Computed values

| Formula | Symmetry | Case | Method | Result |
|---|---|---|---|---|
| Ba2FeNi2N2 | Cmce | (110) surface, ending in half a plane of Fe over N | DFT-r2SCAN | Fe magnetic moment (topmost sites, within atomic spheres) 2.76 Bohr magnetons; Ni magnetic moment (topmost sites, within atomic spheres) 0.35 Bohr magnetons |
| CePtAl$_{2}$(010) surface | Cmcm | top layer Ce, then 2 Al | DFT-r2SCAN | Ce magnetic moment (topmost sites, within atomic spheres) 1.16 Bohr magnetons |